DFT results

At the PET-OMat-S (machine-learned potential) level, trigonal Au2ZrP2 (space group #164) shows a softest optical mode frequency at q = 0 (negative if unstable) of 51.28 cm-1.

At the DFT (LDA) level, hexagonal Ni2Ge (space group #194) (ε_biax = -2% in the (0001) plane) shows a softest optical mode frequency at q = 0 (negative if unstable) of 93.06 cm-1.

According to PET-OMAD-S (machine-learned potential), rhombohedral ordered Sn0.4Si0.1Ge0.5 (space group #160) (pressure: 1 GPa) has a softest optical mode frequency at q = 0 (negative if unstable) of 28.26 cm-1.

At the B3LYP level, orthorhombic Lu3NbO7 (space group #63) shows a softest optical mode frequency at q = 0 (negative if unstable) of -96.65 cm-1.

According to DFT-HSE06, tetragonal RbMg4Sb3 (space group #123) (pressure: 8 GPa) has a softest optical mode frequency at q = 0 (negative if unstable) of 71.78 cm-1.

According to DFT-r2SCAN, D022 NbAl3 (space group #139) (-1% strain applied along the [100] axis) has a softest optical mode frequency at q = 0 (negative if unstable) of 175.7 cm-1.

At the DFT-PBEsol level, AlGa2P2Sb (space group Cm) (+1% biaxial strain in the (100) plane) shows a softest optical mode frequency at q = 0 (negative if unstable) of 70.93 cm-1.

At the DFT-PBEsol level, Zr2Ru3In (space group P4/mmm) shows a softest optical mode frequency at q = 0 (negative if unstable) of 91.38 cm-1, an ab-plane electron-phonon resistivity at 300 K of 9.094 uOhm cm, a phonon-induced electrical resistivity in the c direction at 300 K of 9.019 uOhm cm, a λ_ep of 0.230 and an electron MFP at 300 K of 18.63 nm.

At the MACE-MPA-0 (machine-learned potential) level, tetrataenite (NiFe) (+1.2% shear deformation between [001] and [100]) shows a softest optical mode frequency at q = 0 (negative if unstable) of 167.1 cm-1.

According to DFT-r2SCAN, Ti2CuPdAl2 (space group C2/m) has a softest optical mode frequency at q = 0 (negative if unstable) of 94.34 cm-1.

According to DFT-PBEsol, Ca6ZrSe8 (space group Fm-3m) (-0.75% biaxial strain in the (001) plane) has a softest optical mode frequency at q = 0 (negative if unstable) of 72.13 cm-1.

According to HISS, Zr4GeSi (space group I422) has a softest optical mode frequency at q = 0 (negative if unstable) of 141.1 cm-1.